Compound & Space group & System & Theory & Largest spin moment on one atom [μB] \\
\hline
(100)-oriented MnSTe surface & Pca2$_1$ & 5.9 Å slab & GGA-PBE & 3.753 \\